Task: estimate the PET-OMat-S (machine-learned potential) result for SnGeS2 (P1) (remark: doubtful: it includes the strain energy of another functional's geometry).
Answer: configurational energy (Pmn21 ordering taken as zero) -5.379 meV atom⁻¹

Task: estimate the PW91 result for CaZrTe3 (calcium zirconium telluride) (P63/mmc) (remark: doubtful: it includes the strain energy of another functional's geometry).
Answer: formation enthalpy -0.9 eV/atom

Q: What does PBE+D3(BJ) give for W4As3Te2I3 (Pm)?
A: The atomic volume is 23 Å³/atom.

Q: What does mBJ give for SiGeO4 (P21/c) (+2.25% biaxial strain in the (001) plane, other dimensions held)?
A: The calculated energy gap is 4.3 eV.

Q: What does PBE give for NaLiClBr (R3m)?
A: The lattice parameter a is 3.951 Å, the unit cell dimension c is 19.55 Å, the density is 2.738 g/cm3, the ⟨dNN⟩ is 2.744 Å, the shortest bond length from Na to its first coordination sphere is 2.817 Å and the longest Na bond length in the first coordination shell is 2.955 Å.

Task: estimate the PBE result for Ti4Al2CN (P-3m1).
Answer: total DOS at the Fermi energy 0.500 states/eV per atom

Q: What does LDA give for intermetallic NaLiGa8 (C2/m)?
A: The electronic density of states near the Fermi level (within about 0.2 eV) is 0.208 states/eV per atom.

Task: estimate the MACE-MPA-0 (machine-learned potential) result for SmPtNiSi2 (I4mm) (remark: without LO-TO splitting).
Answer: highest-frequency Γ mode without LO–TO splitting 321 cm^-1

Task: estimate the SevenNet-l3i5 (machine-learned potential) result for Zr2VN3 (Immm).
Answer: lowest zone-center optical phonon frequency (negative if imaginary) 139.2 cm^-1

Q: What does LDA give for TiHfCN (P4/mmm) (+1% biaxial strain in the (001) plane)?
A: The calculated energy gap is 0.0 eV.

Q: What does WC give for NbZr2O6 (niobium zirconium oxide) (P-3m1) (biaxial ε∥ = +3.6%, (0001) plane)?
A: The atomic volume is 11 Å³/atom.

Task: estimate the PBEsol result for AuCuSbBi (P3m1) (remark: without LO-TO splitting).
Answer: highest-frequency Γ mode without LO–TO splitting 196 cm^-1

Task: estimate the PBEsol result for TlAsO4 (I-4).
Answer: calculated direct gap Eg,dir 2.048 eV

Q: What does PBEsol give for NbSiC2 (P63mc)?
A: The electronic density of states near the Fermi level (within about 0.2 eV) is 0.417 states/eV per atom, the Voigt–Reuss–Hill shear modulus is 93.86 GPa, the modulus of elasticity (Hill average) is 243.6 GPa, the elastic stiffness constant C11 is 373.3 GPa, the elastic stiffness constant C12 is 117.7 GPa and the elastic stiffness constant C13 is 123.0 GPa.

Q: What does r2SCAN give for Cs2KMn2O4 (cesium potassium manganese oxide) (Cmcm)?
A: The calculated E_CBM − E_VBM over the mesh k-points only (may exceed the true Eg, taken as 0 if below 0.1 eV) is 0.00 eV.

Task: estimate the r2SCAN result for LuYAl2O6 (lutetium yttrium aluminum oxide) (P4/mmm).
Answer: harmonic average of the effective mass of holes over crystal directions 0.750 m_e